Computed values

At the WC level, a (100)-oriented film of intermetallic Pd4AgSn (slab thickness of about 8 Å, surface indexed in the ordered cell) shows a density of states within about 0.2 eV of the Fermi level of 0.485 states/eV per atom.
At the optB86b-vdW level, sinoite (disilicon dinitride oxide) shows a computed widest gap near the Fermi level of 5.005 eV and a computed gap between filled and empty levels of 5.005 eV.
According to r²SCAN+SOC, intermetallic Pt2Pd9Cu in #123 has a density of states within about 0.4 eV of the Fermi level of 1.383 states/eV per atom.
According to DFT-PBEsol, the (110) face of intermetallic Sc4PdGa3 in #123 (7.0 Å slab) has a surface energy of 1.41 J/m².
At the DFT (r2SCAN) level, strontium rhodium nickel antimonide (SrRhNiSb2) in #129 shows a volume of 21.2 Å³ per atom.
At the HISS level, intermetallic La2PdCu3Al4 in #21 shows a density of states within about 0.4 eV of the Fermi level of 0.524 states/eV per atom.
According to r²SCAN+D3(BJ), a sheet of Sr2ZnO2I2 in I4/mmm (1 layer) has an electron affinity of 3.25 eV.
At the SevenNet-0 (machine-learned potential) level, PbLi2GeS3Se in #8 (remark: without LO-TO splitting) shows a highest zone-center phonon of 346 cm⁻¹.
At the r²SCAN+rVV10+SOC level, the (100) face of cesium thallium antimonide (Cs2TlSb) in #44 (9.2 Å slab) (remark: doubtful: it includes the strain energy of another functional's geometry) shows a surface energy of 0.30 J/m².
According to hybrid DFT (HSE06), the Nb_Ta defect (next to 3 Ge, 5 Si, 2 Ta and 2 Ti) in Ti6Ta2Si5Ge3 in #6 (1 out of 4) has a density of states within about 0.4 eV of the Fermi level of 0.408 states/eV per atom.
At the DFT (r2SCAN) level, the As_Se defect (next to 3 Ta) in TaHfS2Se2 in #8 (1 out of 12) (remark: doubtful: it includes the strain energy of another functional's geometry) shows a substitution energy of 1.14 eV.
At the hybrid DFT (HSE06) level, ThCs2I4Br2 in #139 (remark: doubtful) shows a hole mass (harmonic mean over directions) of 1.052 m_e.
At the r²SCAN+D3(BJ) level, the (100) face of barium strontium rhodium oxide (BaSrRhO3) in #12 (13.0 Å slab) shows a surface energy of 0.80 J/m².
According to SCAN0, CdHg3Te4 in Pmn21 has a computed band gap of 0.85 eV.
At the DFT (LDA) level, tantalum tungsten molybdenum sulfide (Ta2WMoS8) in #187 (remark: doubtful: it includes the strain energy of another functional's geometry) shows a formation energy of -1.13 eV per atom.
At the DFT (LDA) level, the (100) face of intermetallic V4Al3 in #139 (6.2 Å slab) (remark: doubtful: it includes the strain energy of another functional's geometry) shows a surface energy of 2.58 J/m².
According to r²SCAN+D3(BJ), nickel gallium telluride (Ni3GaTe2) in #194 has a lattice constant a of 3.930 Å, a lattice constant c of 16.08 Å, a density of 7.732 g/cm³, a mean distance to the nearest neighbour of 2.444 Å and a mean spacing of the layers of 8.042 Å.
According to SOGGA, InGa3PAs3 in R3m has a computed band gap of 0.00 eV.
According to DFT (r2SCAN), the (100) face of intermetallic SrCa4Au2 in #11 (7.6 Å slab) has a surface energy of 0.60 J/m².
According to hybrid DFT (HSE06), magnesium zinc oxide (MgZn4O5) in #71 has a lattice constant a of 3.015 Å, a lattice constant b of 4.258 Å, a lattice constant c of 15.06 Å, a density of 6.282 g/cm³, a mean distance to the nearest neighbour of 2.123 Å and a shortest distance between two atoms of 2.107 Å.
According to r²SCAN+rVV10, ScErP2O8 in #119 has a magnetic moment of 0.25 μB per atom.
According to hybrid DFT (HSE06), AlGaCu2Pd2Zr2 in #115 has a density of states within about 0.4 eV of the Fermi level of 0.304 states/eV per atom.
At the DFT-PBEsol level, In3AsSb2 in Cm shows a density of states within about 0.4 eV of the Fermi level of 0.374 states/eV per atom.
At the SOGGA level, the (010) face of barium zinc germanide (Ba3Zn4Ge2) in #12 (8.8 Å slab) (remark: doubtful: it includes the strain energy of another functional's geometry) shows a surface energy of 0.79 J/m².